{"formula": "langasite-type Sr3Ga3NbSi2O14", "case": "temperature: 300, mass of: Sr, mass: 137.3", "xc": "Boltzmann equation in r2SCAN, with Sr's mass set to 137.3", "r2SCAN Boltzmann-transport lattice thermal conductivity κ_lat at 300 K, averaged over x, y and z, with the mass of one element artificially changed [W m-1 K-1]": 1.59, "largest eigenvalue of κ_lat (r2SCAN, phonon BTE, T = 300 K, one element's mass altered) [W m-1 K-1]": 2.02, "minimum over directions of the lattice thermal conductivity κl at 300 K from r2SCAN Boltzmann transport with mass substitution on one element [W m-1 K-1]": 1.37, "κL,max/κL,min at 300 K (r²SCAN, BTE, mass of one element modified)": 1.47, "orientationally averaged lattice thermal conductivity κl at 300 K with monoisotopic elements and mass substitution on one species (Peierls–Boltzmann equation, r2SCAN) [W m-1 K-1]": 1.60, "average frequency-normalised phonon broadening at 300 K from Boltzmann transport in r2SCAN with a modified mass for one element [%]": 3.12}
{"formula": "BaCaMgBi2", "sg": "Cmc21", "case": "temperature: 300, mass of: Bi, mass: 74.9", "xc": "Boltzmann equation in r2SCAN+rVV10, with Bi's mass set to 74.9", "r2SCAN Boltzmann-transport lattice thermal conductivity κ_lat at 300 K, averaged over x, y and z, with the mass of one element artificially changed [W m-1 K-1]": 1.85, "largest eigenvalue of κ_lat (r2SCAN, phonon BTE, T = 300 K, one element's mass altered) [W m-1 K-1]": 2.31, "minimum over directions of the lattice thermal conductivity κl at 300 K from r2SCAN Boltzmann transport with mass substitution on one element [W m-1 K-1]": 1.53, "κL,max/κL,min at 300 K (r²SCAN, BTE, mass of one element modified)": 1.51, "orientationally averaged lattice thermal conductivity κl at 300 K with monoisotopic elements and mass substitution on one species (Peierls–Boltzmann equation, r2SCAN) [W m-1 K-1]": 1.86, "average frequency-normalised phonon broadening at 300 K from Boltzmann transport in r2SCAN with a modified mass for one element [%]": 1.60}
{"formula": "RaSrMgP2", "sg": "Cmc21", "case": "temperature: 300, mass of: Ra, mass: 137.3", "xc": "Boltzmann equation in r2SCAN+rVV10, with Ra's mass set to 137.3", "r2SCAN Boltzmann-transport lattice thermal conductivity κ_lat at 300 K, averaged over x, y and z, with the mass of one element artificially changed [W m-1 K-1]": 2.49, "largest eigenvalue of κ_lat (r2SCAN, phonon BTE, T = 300 K, one element's mass altered) [W m-1 K-1]": 3.60, "minimum over directions of the lattice thermal conductivity κl at 300 K from r2SCAN Boltzmann transport with mass substitution on one element [W m-1 K-1]": 1.40, "κL,max/κL,min at 300 K (r²SCAN, BTE, mass of one element modified)": 2.57, "orientationally averaged lattice thermal conductivity κl at 300 K with monoisotopic elements and mass substitution on one species (Peierls–Boltzmann equation, r2SCAN) [W m-1 K-1]": 2.50, "average frequency-normalised phonon broadening at 300 K from Boltzmann transport in r2SCAN with a modified mass for one element [%]": 1.83}
{"formula": "Cd2SiS4", "sg": "I-42m", "case": "temperature: 300, mass of: S, mass: 79.8", "xc": "Boltzmann equation in r2SCAN, with S's mass set to 79.8", "r2SCAN Boltzmann-transport lattice thermal conductivity κ_lat at 300 K, averaged over x, y and z, with the mass of one element artificially changed [W m-1 K-1]": 3.16, "largest eigenvalue of κ_lat (r2SCAN, phonon BTE, T = 300 K, one element's mass altered) [W m-1 K-1]": 4.14, "minimum over directions of the lattice thermal conductivity κl at 300 K from r2SCAN Boltzmann transport with mass substitution on one element [W m-1 K-1]": 2.67, "κL,max/κL,min at 300 K (r²SCAN, BTE, mass of one element modified)": 1.55, "orientationally averaged lattice thermal conductivity κl at 300 K with monoisotopic elements and mass substitution on one species (Peierls–Boltzmann equation, r2SCAN) [W m-1 K-1]": 3.18, "average frequency-normalised phonon broadening at 300 K from Boltzmann transport in r2SCAN with a modified mass for one element [%]": 2.32}